1. SrRhNiGa₂ (I4̄m2): PET-OMat-S (machine-learned potential) ΔEf -0.5 eV per atom
2. rutile tin(IV) oxide (P4₂/mnm), -2% uniaxial strain along [001]: MACE-MPA-0 (machine-learned potential) lowest zone-centre optic mode frequency (negative when imaginary) 109.6 cm-1
3. VFe₄AlGe₂ (R3̄m), on the lattice of VFe4AlSi2: PET-OMat-S (machine-learned potential) (remark: without LO-TO splitting) highest phonon wavenumber at q = 0 (without LO–TO splitting) 378 cm-1
4. Sr2Pd (Fm-3m): rev-vdW-DF2 ΔEf -0.4 eV per atom
5. B₂NP (P4̄m2), -1.5% biaxial strain in the (110) plane: PET-OMat-S (machine-learned potential) lowest zone-centre optic mode frequency (negative when imaginary) 263.7 cm-1
6. FrPbF₃ (R3c): B3LYP+SOC mean atomic volume 24 A^3/atom
7. RbAuC₂ (P4/mmm), -3% uniaxial strain along [001]: PET-OMat-S+D3(BJ) (machine-learned potential) mean atomic volume 26 A^3/atom
8. RbBrF (I4/mmm): HSE06 ΔEf -1.9 eV per atom
9. AlNiP (P6̄m2): SevenNet-0 (machine-learned potential) (remark: without LO-TO splitting) highest phonon wavenumber at q = 0 (without LO–TO splitting) 374 cm-1
10. B₂NAs (P4̄m2), +1.6% uniaxial strain along [001]: r²SCAN (remark: without LO-TO splitting) highest phonon wavenumber at q = 0 (without LO–TO splitting) 856 cm-1
11. L21 MnFe₂Si, -0.8% biaxial strain in the (110) plane: MVS DOS near EF (about ±0.2 eV) 0.922 states/eV per atom, mean Fermi velocity ⟨vF⟩ 3.178 10⁵ m/s, spin polarization P close to the Fermi level -36.87 %, maximum spin magnetic moment on a single atom 2.590 Bohr magnetons
12. Cl (elemental chlorine) (Fmmm), at 2 GPa: rev-vdW-DF2 computed band gap Eg 0.3 eV